DFT results

compound & case & method & remark & result \\
\hline
hydroxylated α-cristobalite SiO$_{2}$(101) (single silanols, 4.9 OH/nm²) & band of the Si-O stretch of OH bonded to Si (mixed with the motion of the slab's own bonds; 2 modes per cell) at the reacting site before the step O-HfBr3* + H → O-HfBr2* + HBr (earlier: HfBr4 binds at O-H and loses Br as HBr), 1.6 nm² surface cell & PBEsol & such values missed their lab check in r2SCAN+rVV10 & intensity-weighted mean harmonic frequency 933 cm-1 \\
hydroxylated monoclinic HfO$_{2}$(-111) slab carrying 2.3 bridging and 2.3 terminal OH groups per square nanometer & band of the bend of OH bonded to Hf (one mode per cell) at the reacting site before the step O-H* + Ru(EtCp)(dmpd) → O-Ru(EtCp)* + Hdmpd (dmpd = 2,4-dimethylpentadienyl), 1.3 nm² surface cell & rev-vdW-DF2 & such values missed their lab check in r2SCAN+rVV10 & vibrational frequency in the harmonic approximation 680 cm-1 \\